Simulation summary

Rb2C6H (R-3m) by r²SCAN+rVV10 → enthalpy of formation -0.1 eV/atom
La2CoFeO6 (C2/m) by r²SCAN+U → calculated smallest direct band-gap energy Eg,dir 2.40 eV
LiNb2O5 (Cmcm) by r²SCAN → energy width ΔE of the transparent range above the lowest plasmon resonance 2.83 eV, width of the photon-energy interval showing hyperbolic behaviour 0.77 eV, C*ab 44, lightness index L* 43, redness (a*) 40, b* component in CIE L*a*b* color space 18
MgNbNi2Sb2 (P-4m2) by GGA-PBEsol → minimum eigenvalue of the electron-phonon resistivity tensor ρe-ph at 300 K 46.12 μΩ-cm, ratio of the largest to the smallest principal resistivity 1.02, phonon contribution to the electrical resistivity at 77 K (Ziman formula) 7.07 μΩ-cm, phonon-limited TCR at 300 K 0.36 % per K, electron mean free time in the Drude model at 300 K 11.4 fs, PBEsol plasma energy 3.04 eV
SrAu2Ge2 (I4/mmm) by r²SCAN → D_calc 9.71 g cm⁻³, energy above the lowest-energy combination of other phases -7 meV per atom, atomization energy per atom 3.79 eV/atom, DOS at EF 0.30 per eV per atom [measured: density 9.89 g/cm³ (ThCr2Si2 type, X-ray density, X-ray diffraction)]
K2TiP2 (Ibam) by r²SCAN+rVV10 → net magnetic moment μ 0.0 μB/atom
CaCdN (P4/nmm) by r²SCAN → enthalpy of formation -0.5 eV/atom
BeICl (Cmmm), temperature: 300, bands: hse06, carriers: holes, doping: 19 by strained cells' levels (r²SCAN, without spin-orbit coupling) → hole deformation potential 1.5 eV